Simulation summary

Q: What does MEAM (force field) give for 21R-SiC?
A: The energy relative to the P63mc structure is -2.19 meV/atom.